| formula | space group | functional | result |
|---|---|---|---|
| Ba2Yb(BO3)2Cl | P21/m | r2SCAN | magnetisation 0.062 T |
| F7 O1 V2 | Pc | r²SCAN+U+rVV10 | magnetisation 0.10 T |
| Ge1 La8 P5 | I-4 | r²SCAN+rVV10 | magnetisation 0.018 T; spin polarisation at Fermi level -1 % |
| RaNpS3 | Pnma | r²SCAN+rVV10 | magnetisation 0.25 T |
| Ni8 Pt6 Zn1 | P-1 | r2SCAN | magnetisation 0.49 T; spin polarisation at Fermi level -61 % |
| Rb4Ce3InSe8 | R-3m | r²SCAN+rVV10 | magnetisation 0.066 T; spin polarisation at Fermi level 85 % |
| Rb2Cu3MgF12 | R-3m | r2SCAN | magnetisation 0.070 T; spin polarisation at Fermi level 50 % |
| A-site-ordered perovskite YbCu3Mn4O12 | - | r²SCAN+U | magnetisation 0.55 T; spin polarisation at Fermi level 100 % |
| Ni1 Pa1 Rb1 Te4 | P21/m | r²SCAN+rVV10 | magnetisation 0.008 T; spin polarisation at Fermi level -31 % |
| F6 Ge1 Rh1 | P-1 | r2SCAN | magnetisation 0.12 T |
| Cl6 Cu1 K2 Yb1 | Fm-3m | r²SCAN+rVV10 | magnetisation 0.045 T; spin polarisation at Fermi level -100 % |
| Co1 Ge2 Y2 | C2/m | r2SCAN | magnetisation 0.057 T; spin polarisation at Fermi level -59 % |
| Ba1 Cr2 Cu1 O8 | P-1 | r2SCAN | magnetisation 0.073 T |
| Ce1 Na4 Sc3 Se8 | R-3m | r2SCAN | magnetisation 0.030 T |
| Cu1 Mg2 Zr1 | P4mm | r2SCAN | magnetisation 0.12 T; spin polarisation at Fermi level 12 % |
| MnPd2As | Fm-3m | r2SCAN | magnetisation 0.84 T; spin polarisation at Fermi level -5 % |